Simulation summary

At the r²SCAN level, La2Rh2Ag in P2/m shows a shortest distance from La to its first shell of neighbours of 2.858 Å and a longest distance from La to its first shell of neighbours of 2.859 Å.